monoclinic hafnium oxide, O vacancy defect neighboring an O vacancy defect, on the O site with 3 Hf neighbours at a mean 2.08 Å and the O site with 3 Hf neighbours at a mean 2.08 Å, net spin 1 μB at charge +3 and 0 μB at charge +2 by r2SCAN (remark: the pair isn't bound at some charges; such values missed their lab check) => emission linewidth at 0 K for electron capture by the +3 charge state 0.45 eV